Calculated properties

a free-standing (100) film of 6 cation layers cut from polar orthorhombic (Pca21) ZrO2, polar axis c, 1×2 cell, bare, doped with 2 Gd for Zr and 1 O vacancy per 51 Å² cell, dopants in the outermost cation layer
functional: r2SCAN+rVV10
remark: this method missed its lab check; the doped film is only metastable; the doped film is only metastable with the dopants in the middle
segregation energy from the film's middle (negative if favorable): -0.524 eV per Gd

the gas-phase dissociative electron attachment e⁻ + IrH(PF3) → Ir(PF3) + H⁻
functional: ωB97M-V//ωB97X-D3(BJ)
remark: not checked against measurements; includes a large, rough spin-orbit shift
thermochemical threshold energy at 0 K: 1.88 eV

monoclinic HfO2 (space group P21/c), zirconium incorporated on the hafnium sublattice, total magnetization (μB): 0 for q = 0, 1 for q = -1
functional: HSE
remark: such energies were too low in their lab check
vertical photoionization energy (electron release from charge -1): 1.02 eV

reaction Ni(dmap)2* → Ni(dmap)* + dmap* on Ni/Si-terminated NiSi(111), dmap: 1-dimethylamino-2-propoxide
functional: harmonic transition-state theory on rev-vdW-DF2
remark: this method missed its lab check on barriers; the surface itself rearranges; DFT didn't follow the whole path
log10 of the forward rate constant in s⁻¹ (200 °C): 11.1
log10 of the forward rate constant in s⁻¹ (300 °C): 11.5
log10 of the forward rate constant in s⁻¹ (400 °C): 11.8
log10 of the backward rate constant in s⁻¹ (300 °C, per site at unit coverages): -16.8
log10 of the reaction probability per collision from the gas (300 °C): 0.0

bilayer of WSSe (S-W-Se from the bottom) in AbA AbA stacking, registry given bottom first, anions in caps
functional: optB86b-vdW
remark: not checked against measurements; sensitive to the choice of valence shells
energy relative to AbA BcB stacking: 71.63 meV per unit cell
interlayer spacing between the facing atomic planes: 3.718 Å

AbA-BcB-CaC-AbA-BcB-CaC stacked 6-layer MoS2, registry given bottom first, anions in caps
functional: DFT-LDA
remark: not checked against measurements
lattice constant (fixed at the lone layer's): 3.120 Å
electrostatic potential step (vacuum above minus below): -418.4 mV
out-of-plane 2D polarization (positive upward): -3.705 pC/m

CuAu-ordered Ga0.5Al0.5As, iridium incorporated on the aluminum sublattice, ordered alloy
functional: r2SCAN with HSE06 band edges
remark: a charge may not be stable
lowest stable charge: -2 e

an isolated pair of neutral Al and Sn atoms, lowest electronic state found, head-on collision, by centre-of-mass energy
functional: scalar-relativistic Hartree-Fock
remark: not checked against measurements
distance of closest approach (at 1 eV): 2.073 Å
distance of closest approach (at 3 eV): 1.922 Å
distance of closest approach (at 10 eV): 1.641 Å
distance of closest approach (at 30 eV): 1.332 Å
distance of closest approach (at 100 eV): 1.024 Å
distance of closest approach (at 300 eV): 0.787 Å

an adatom of H on the S face on free-standing monolayer MoSSe (Janus 2H)
functional: HSE
remark: not checked against measurements
binding energy of the free neutral atom to the sheet (positive if bound): 0.75 eV

monoclinic (P21/c) HfO2 with La on 6.25% of the cation sites and Ta on 6.25% of the cation sites, clamped to the polar phase's (001) plane at 0% biaxial strain, in its own lowest orientation, one quasi-random Hf28La2Ta2O64 cell
functional: DFT-LDA
remark: not checked against measurements
shortest edge of the pseudocubic cell: 5.017 Å
middle edge of the pseudocubic cell: 5.203 Å
longest edge of the pseudocubic cell: 5.227 Å

the reaction SiF2N(CH3)2* → N(CH3)2* + SiF2* on Si-terminated C54-TiSi2(111)
functional: rev-vdW-DF2
N-Si distance in the transition state (breaking bond): 3.02 Å
magnitude of the transition state's imaginary frequency (rigid slab): 113 cm-1
net Bader charge on the adsorbate in the transition state: -0.86 e
zero-point correction to the forward barrier: -0.06 eV

H_O in a-InGaZnO4 (cooling rate 270 K/ps), mean of the values at the individual sites
functional: DD-PBE0
remark: a learned potential made the glass; not checked against measurements; leaves out sites that trap nothing, so probably too deep for the whole film; some of its traps are shallow in r2SCAN, and may ionise in a larger cell
transition level below conduction band (+1/-1): -0.19 eV
transition level below conduction band (+1/-1, after any downhill hop at each charge): -0.32 eV

the sublimation BeCl2(s) → BeCl2(g), chain structure, space group Ibam, 2 formula units per primitive cell
functional: r2SCAN-D4//rev-vdW-DF2
remark: the same calculation in rev-vdW-DF2 missed its lab check on differences between like compounds
static sublimation energy (no vibrations): 129.0 kJ/mol
sublimation enthalpy at 298 K: 126.0 kJ/mol
D4 dispersion part of the static sublimation energy: 17.5 kJ/mol

amorphous In-Ga-Zn oxide (In:Ga:Zn = 2:1:1), O atom (bonded to 3 In and 1 Ga; 2.68 Å from the defect) at an O vacancy holding one H (charge +1; as H on metal; the missing O was bonded to 1 In and 2 Ga; nearest metals Ga at 1.8 Å, In at 2.0 Å, Ga at 2.7 Å, Zn at 3.2 Å and In at 3.3 Å)
functional: LAK on r2SCAN geometries
remark: such values missed their lab check; a learned potential made the glass; the sign means little, as η is near 1
quadrupole coupling C_Q of ¹⁷O: -3.10 MHz

amorphous indium-zinc oxide (5:1 In:Zn), O atom (bonded to 3 In; to 4 In without the defect; 3.75 Å from the defect) at an O vacancy (charge +2; the missing O was bonded to 3 In and 1 Zn; nearest metals Zn at 2.5 Å, In at 2.6 Å, In at 2.7 Å, In at 2.7 Å and In at 3.0 Å)
functional: HSE06 on r2SCAN geometries
remark: such values missed their lab check; a learned potential made the glass
quadrupole coupling C_Q of ¹⁷O: 4.53 MHz

O-centered Hf₂O dangling bond near the monolayer WSe2–amorphous HfO2 interface after H addition, distance from interface 1 into the amorphous HfO2: 1.6 Å
functional: HSE06+D3(BJ)
remark: one site in one model; a lower structure may be missing; not checked against measurements
passivation reaction energy (negative if exothermic) exchanging atoms with H2 molecules (Fermi level at mid-gap of monolayer WSe2): -1.12 eV